DFT-LDA gives W3ReS4Se4 (P3m1) (at 4 GPa) a density of states within about 0.4 eV of the Fermi energy of 0.226 states/eV per atom.
GGA-PBE predicts that Mg10AlBi (C2) has a volume per atom of 22.9 A^3/atom.
DFT-LDA gives HfTi3AlN3 (P-3m1) (uniaxially strained by +2.4% along [0001]) a volume per atom of 11.6 A^3/atom.
DFT-LDA gives TaNbSeSTe2 (P3m1) a density of states within about 0.4 eV of the Fermi energy of 0.745 states/eV per atom.
DFT-LDA predicts that Au2CoAl (P3m1) (at 2.5 GPa) has a density of states within about 0.2 eV of the Fermi energy of 0.694 states/eV per atom, a mean carrier speed at the Fermi energy of 3.704 10⁵ m/s, a spin polarisation in the vicinity of the Fermi level of -25.50 % and a largest local spin magnetic moment μ_spin of 0.866 μ_B.
GGA-PBE predicts that In2Al3Sb5 (R3m) has a harmonic average of the effective mass of holes over crystal directions of 0.079 mₑ.
SevenNet-0 (machine-learned potential) gives MnAuCoNi5 (Pmmm) a lowest optical-branch frequency at the BZ center (negative for an imaginary mode) of 81.96 cm⁻¹.
r2SCAN meta-GGA predicts that CaIn2C2 (P2/m) has a heat of formation of 0.74 eV/atom.